When TeSe (space group C2) is calculated with r2SCAN+D4 (remark: doubtful: it includes the strain energy of another functional's geometry), the mixing energy relative to Te and Se in the P3121 structure is -22.10 meV per atom.